First-principles data

| Crystal | Symmetry | Theory | Highest electromechanical coupling k² in the thickness-shear mode [%] | Thin-film piezo coefficient e31f (max.) [C/m2] | Energy-harvesting figure of merit FOM_max [GPa] |
|---|---|---|---|---|---|
| CaFeO14P4V | P1 | r²SCAN+U and HSE06 | 7.7 | 0.67 | 5.7 |
| sinoite (N2OSi2) | - | DFT-r2SCAN | 0.9 | 0.29 | 1.7 |
| Sr(OH)Cl | P63mc | DFT-r2SCAN | 4.5 | 0.31 | 1.8 |
| Ba4GeP4 | P-43n | r²SCAN+rVV10 and r²SCAN | 0.3 | 0.12 | 0.09 |
| Li3PS4 | Pmn21 | DFT-r2SCAN | 4.5 | 0.30 | 1.6 |
| Ba2F6OSn | Cc | DFT-r2SCAN | 1.3 | 0.24 | 0.68 |
| stillwellite-type BGeO5Pr | P31 | DFT-r2SCAN | 1.4 | 0.44 | 2.1 |
| Ba4GeSiS8 | Pmc21 | r²SCAN+rVV10 and r²SCAN | 0.2 | 0.08 | 0.05 |
| Gd3O12Y5 | P1 | r²SCAN and HSE06 | 0.0 | 0.01 | 0 |
| AsCd2P3Si2 | C2 | DFT-r2SCAN | 0.5 | 0.18 | 0.3 |
| GaNOZn | Pca21 | DFT-r2SCAN | 5.0 | 0.92 | 8.7 |
| BaSnGe3O9 | P-6c2 | DFT-r2SCAN | 0.1 | 0.07 | 0.1 |
| stannite Cu2GeS4Zn | - | DFT-r2SCAN | 0.2 | 0.10 | 0.1 |
| As2BaGa2O7 | R32 | DFT-r2SCAN | 1.5 | 0.34 | 1.1 |
| Ba3S4Se3V2 | P63 | r²SCAN+rVV10 and PBEsol+U | 3.2 | 0.45 | 1.3 |
| Al3CuSe5 | P1 | DFT-r2SCAN | 0.5 | 0.13 | 0.23 |